Compound	Symmetry	Case	Theory	Remark	¹⁷O principal hyperfine coupling constant (smallest in magnitude) [MHz]	Principal component of A(¹⁷O) with the second-largest magnitude [MHz]	Largest-magnitude principal value of the ¹⁷O hyperfine tensor [MHz]	Core-polarisation term of the isotropic ¹⁷O HFCC [MHz]
zinc monoxide	-	substitutional ruthenium impurity at the zinc site, charge +3, spin 1/2, about Cs symmetry, nucleus: O with 4 Zn at 1.93 to 1.99 Å, 3.95 Å from the atom with the most spin, mean of 2 alike	HSE06	-	-1.57	-1.62	-5.36	0.88
monoclinic ZrO2	P21/c	Cu on Zr's site, charge -2, spin 1/2, about C1 symmetry, nucleus: O with 1 Cu at 1.91 Å and 2 Zr at 1.99 to 2.11 Å, 1.91 Å from the atom with the most spin	HSE06	-	-32.5	-32.7	-62.9	7.47
α-aluminum(III) oxide	-	substitutional carbon impurity at the oxygen site, charge +3, spin 1/2, about C1 symmetry, nucleus: O with 4 Al at 1.85 to 2.00 Å, 2.51 Å from the atom with the most spin	HSE06	-	-10.1	-10.5	-30.3	5.03
monoclinic hafnium(IV) oxide	-	substitutional gold impurity at the hafnium site, charge -2, spin 1/2, about C1 symmetry, nucleus: O with 2 Hf at 1.99 to 2.06 Å and 1 Au at 2.08 Å, 2.08 Å from the atom with the most spin	HSE06	-	-55.4	-56.1	-111	14.8
low quartz (silicon(IV) oxide)	-	substitutional fluorine impurity at the oxygen site next to a substitutional phosphorus impurity at the silicon site, charge +1, spin 1/2, about C1 symmetry, nucleus: O with 1 P at 1.55 Å and 1 Si at 1.68 Å, 1.55 Å from the atom with the most spin	HSE06	this charge is never the stable one	-17.7	-19.2	-77.9	15.3
ordered Hf0.5Zr0.5O2	Pc	substitutional iron impurity at the hafnium site, polar orthorhombic phase, Hf and Zr in alternate (001) planes, charge -1, spin 5/2, about C1 symmetry, nucleus: O with 2 Zr at 2.10 to 2.23 Å, 1 Fe at 2.17 Å and 1 Hf at 2.24 Å, 2.17 Å from the atom with the most spin	HSE06	-	-5.59	-6.15	-13.8	2.07
sinoite (disilicon dinitride oxide)	-	substitutional carbon impurity at the nitrogen site next to an oxygen vacancy, charge 0, spin 1/2, about C1 symmetry, nucleus: O with 2 Si at 1.63 Å, 2.89 Å from the atom with the most spin	HSE06	-	-3.33	-3.43	-11.1	1.83
magnesium monoxide	-	substitutional phosphorus impurity at the oxygen site, charge +2, spin 1/2, about C2 symmetry, nucleus: O with 6 Mg at 2.09 to 2.20 Å, 2.81 Å from the atom with the most spin, mean of 2 alike	HSE06	this charge is never the stable one	-7.21	-7.28	-32.9	6.93
rutile TiO2	P42/mnm	vacancy of Ti, charge 0, spin 1, about C1 symmetry, nucleus: O with 1 O at 1.21 Å, part of the defect and with the most spin	HSE06	the state is in doubt	56.2	-92.1	-95.4	81.3
rutile germanium(IV) oxide	P42/mnm	substitutional nitrogen impurity at the oxygen site next to hydrogen at an interstitial site, charge +1, spin 1/2, about Cs symmetry, nucleus: O with 3 Ge at 1.89 to 1.91 Å, 2.66 Å from the atom with the most spin, mean of 2 alike	HSE06	-	-2.71	-3.03	-14.2	2.63
tetragonal SrTiO3	I4/mcm	vacancy of O next to a vacancy of Ti, charge -1, spin 1/2, on the O site with 4 Sr and 2 Ti at a mean 2.49 Å, about C1 symmetry, nucleus: O with 1 Ti at 2.00 Å and 4 Sr at 2.49 to 3.06 Å, with the most spin	HSE06	this charge is never the stable one; some of the distortion may be the host's own	76.3	76.6	-266	99.0
bixbyite diindium trioxide	-	substitutional fluorine impurity at the oxygen site next to a substitutional nitrogen impurity at the oxygen site, charge +1, spin 1/2, about C1 symmetry, nucleus: O with 4 In at 2.11 to 2.26 Å, 2.91 Å from the atom with the most spin	HSE06	-	-0.35	-1.00	-21.9	5.63
β-Si3N4	P63/m	interstitial H next to interstitial O, charge 0, spin 1/2, about C1 symmetry, nucleus: O with 1 H at 0.97 Å, part of the defect and with the most spin	HSE06	this charge is never the stable one	47.3	48.2	-268	89.7
indium gallium zinc oxide	P2/m	substitutional tungsten impurity at the indium site next to a gallium vacancy, Ga and Zn ordered in rows, charge +2, spin 1, on the In site with 6 O at a mean 2.19 Å, about C1 symmetry, nucleus: O with 2 Zn at 1.96 to 1.97 Å and 1 Ga at 2.16 Å, with the most spin	HSE06	-	39.9	40.1	-154	55.3
hafnon (hafnium(IV) silicate)	-	substitutional aluminum impurity at the silicon site, charge 0, spin 1/2, about Cs symmetry, nucleus: O with 1 Si at 1.63 Å and 2 Hf at 2.11 to 2.30 Å, 2.79 Å from the atom with the most spin, mean of 2 alike	HSE06	a lower, rearranged state exists	0.62	0.74	-15.2	4.17